Calculated properties

With GGA-PBEsol, we obtain for orthorhombic CuGeO3 (Pmma) a dominant hopping parameter t for the frontier d bands of 0.204 eV, an energy spread of the frontier d-orbital levels of 0.00 eV, a W (frontier d band) of 1.16 eV and a dimension of the network formed by the dominant hoppings tij of 1.